Computed values

r2SCAN+rVV10 shifted to the HSE06 gap gives C₁₇H₁₇ClN₂O₂ (Pc, #7) a calculated blueshift of the absorption onset from the bandgap of 0.04 eV, a direct absorption onset at α = 10 μm⁻¹ of 3.08 eV, a direct optical absorption coefficient α at λ = 589 nm of 0.00 per μm and an ideal PCE at 0.5 μm absorber thickness (direct transitions only) of 3.4 %.
r2SCAN+rVV10 shifted to the HSE06 gap predicts that HgGeS (P3m1) has a calculated blueshift of the absorption onset from the bandgap of 0.71 eV, a direct absorption onset at α = 10 μm⁻¹ of 1.80 eV, a direct optical absorption coefficient α at λ = 589 nm of 39 per μm and an ideal PCE at 0.5 μm absorber thickness (direct transitions only) of 14.3 %.
r2SCAN+rVV10 shifted to the HSE06 gap gives AgScSnTe₃ (P2₁/m, #11) a calculated blueshift of the absorption onset from the bandgap of 0.57 eV, a direct absorption onset at α = 10 μm⁻¹ of 1.83 eV, a direct optical absorption coefficient α at λ = 589 nm of 41 per μm and an ideal PCE at 0.5 μm absorber thickness (direct transitions only) of 19.3 %.
r2SCAN+rVV10 shifted to the HSE06 gap predicts that PuH2I3 (P-1) has a calculated blueshift of the absorption onset from the bandgap of 0.23 eV, a direct absorption onset at α = 10 μm⁻¹ of 3.57 eV, a direct optical absorption coefficient α at λ = 589 nm of 0.00 per μm and an ideal PCE at 0.5 μm absorber thickness (direct transitions only) of 6.7 %.
r2SCAN+rVV10 shifted to the HSE06 gap predicts that Ba₄Te₃F₂ (C2/m, #12) has a calculated blueshift of the absorption onset from the bandgap of 0.21 eV, a direct absorption onset at α = 10 μm⁻¹ of 2.98 eV, a direct optical absorption coefficient α at λ = 589 nm of 0.00 per μm and an ideal PCE at 0.5 μm absorber thickness (direct transitions only) of 9.1 %.
r2SCAN shifted to the HSE06 gap gives MgSnN2 (I-42d) a calculated blueshift of the absorption onset from the bandgap of 0.01 eV, a direct absorption onset at α = 10 μm⁻¹ of 3.04 eV, a direct optical absorption coefficient α at λ = 589 nm of 0.00 per μm and an ideal PCE at 0.5 μm absorber thickness (direct transitions only) of 18.5 %.
r2SCAN shifted to the HSE06 gap gives In₂S₃ (R-3c, #167) a calculated blueshift of the absorption onset from the bandgap of 0.48 eV, a direct absorption onset at α = 10 μm⁻¹ of 3.18 eV, a direct optical absorption coefficient α at λ = 589 nm of 2.4 per μm and an ideal PCE at 0.5 μm absorber thickness (direct transitions only) of 19.9 %.
r2SCAN shifted to the HSE06 gap gives HfZr₂N₄ (Cmcm, #63) a calculated blueshift of the absorption onset from the bandgap of 0.80 eV, a direct absorption onset at α = 10 μm⁻¹ of 1.84 eV, a direct optical absorption coefficient α at λ = 589 nm of 20 per μm and an ideal PCE at 0.5 μm absorber thickness (direct transitions only) of 12.7 %.